DFT results

rhombohedral AgF₆Na (space group R3̄m, #166) (at p = 1.5 GPa) was studied in PET-OMat-S (machine-learned potential), where its average volume per atom equals 13.5 Å^3/atom.